First-principles data

Fe2Ga2O5 [P-3m1], spins alternating (11-20) planes / HSE06 (remark: doubtful: it includes the strain energy of another functional's geometry) / energy relative to the ferromagnetically initialized state: 44.38 meV per Fe atom